First-principles data

r2SCAN+rVV10 predicts that triclinic C10H13NaO9 (P-1) has a volume per atom of 8.8 Å3/atom.
r2SCAN+rVV10 predicts that KNa2RhBr6 (R3) has a volume per atom of 29.1 Å3/atom.
r2SCAN+rVV10 gives monoclinic Bi2Co3Se2 (C2/m) a volume per atom of 19.9 Å3/atom.
DFT-r2SCAN predicts that orthorhombic GaLi3SiO5 (Pna21) has a volume per atom of 10.1 Å3/atom.
DFT-r2SCAN gives Mg2NiIn3 (Cmcm) a volume per atom of 21.5 Å3/atom.
r2SCAN+rVV10 predicts that orthorhombic BiBa4OTe (Cmcm) has a volume per atom of 36.2 Å3/atom.
DFT-r2SCAN predicts that orthorhombic ZnMgLa2S5 (Cmc21) has a volume per atom of 21.5 Å3/atom.
DFT-r2SCAN predicts that Sr4Ca3Zn2 (C2/m) has a volume per atom of 41.8 Å3/atom.